First-principles data

With DFT-r2SCAN, we obtain for CuLa<sub>2</sub>Zn<sub>16</sub> [R3m, No. 160] an average partial charge on lanthanum by Bader partitioning of 1.40 e, an average partial charge on copper by Bader partitioning of -0.25 e and an average partial charge on zinc by Bader partitioning of -0.16 e. Calculations on AlAu<sub>2</sub>Ti<sub>5</sub> [I4/mmm, No. 139] with DFT-r2SCAN yield an average partial charge on titanium by Bader partitioning of 0.72 e, an average partial charge on gold by Bader partitioning of -1.24 e and an average partial charge on aluminum by Bader partitioning of -1.13 e. With r2SCAN+rVV10, we obtain for PdF<sub>2</sub> (palladium difluoride) [P2<sub>1</sub>/c, No. 14] an average partial charge on palladium by Bader partitioning of 1.19 e and an average partial charge on fluorine by Bader partitioning of -0.59 e. Calculations on ZnCr2O7 [P21] with DFT-r2SCAN yield an average partial charge on zinc by Bader partitioning of 1.45 e, an average partial charge on chromium by Bader partitioning of 2.21 e and an average partial charge on oxygen by Bader partitioning of -0.84 e. Calculations on CdPbYb [P-62m, No. 189] with DFT-r2SCAN yield an average partial charge on ytterbium by Bader partitioning of 1.33 e, an average partial charge on cadmium by Bader partitioning of -0.15 e and an average partial charge on lead by Bader partitioning of -1.18 e. With DFT-r2SCAN, we obtain for BLaNRu [P4/nmm, No. 129] an average partial charge on lanthanum by Bader partitioning of 1.76 e, an average partial charge on ruthenium by Bader partitioning of -0.31 e, an average partial charge on boron by Bader partitioning of 0.57 e and an average partial charge on nitrogen by Bader partitioning of -2.02 e. With r2SCAN+U, we obtain for Ni<sub>2</sub>O<sub>6</sub>SbY [R3, No. 146] an average partial charge on yttrium by Bader partitioning of 2.27 e, an average partial charge on nickel by Bader partitioning of 1.31 e, an average partial charge on antimony by Bader partitioning of 3.03 e and an average partial charge on oxygen by Bader partitioning of -1.32 e. With DFT-r2SCAN, we obtain for La<sub>6</sub>Pt<sub>2</sub>RhRu [R3, No. 146] an average partial charge on lanthanum by Bader partitioning of 1.20 e, an average partial charge on ruthenium by Bader partitioning of -1.81 e, an average partial charge on rhodium by Bader partitioning of -1.72 e and an average partial charge on platinum by Bader partitioning of -1.84 e.